DFT results

Task: estimate the RPBE ΔSCF on r2SCAN+rVV10 geometries result for a surface Ir atom (bonded to 9 Ir, and to In of the adsorbate; level with the adsorbate-free surface's top heavy atom; one of 3 alike) beside the adsorbed product of the step InMe3 → InMe2* + Me* on bare (111)-oriented iridium surface (θ = 0.98 nm⁻²) (remark: its lab check passed, but had no case like this; the product may have lower forms).
Answer: binding energy E_b of the iridium 4f7/2 level with respect to the Fermi energy after calibration to one experimental line 60.33 eV and ΔBE(Ir 4f7/2) vs. the substrate peak -0.48 eV